DFT results

Q: What does DFT-r2SCAN give for Rh4ScSn7 in Immm (close pair)?
A: The shortest Sc···Sc pair distance d_min is 3.526 Å.